compound & symmetry & system & functional & surface energy per unit area [J/m^2] \\
\hline
Sc3AsS2 & P-3m1 & (10-10) surface, 12.9 Å film & r2SCAN & 1.28 \\